compound	case	functional	Hirshfeld spin population of the methyl group	integrated spin density on the Cl atom (Hirshfeld partitioning)
gaseous Mo(O)MeCl⁺	doublet, cation of: chloro(methyl)oxomolybdenum	ωB97X-D3(BJ)	0.02	0.07